First-principles data

We ran DFT-r2SCAN on Zr4InC2Bi (P-6m2) and found that its volume is 18.6 Å³ per atom.
When C10H4Ba2O9 (C2/c) is calculated with r2SCAN+rVV10, the volume is 11.1 Å³ per atom.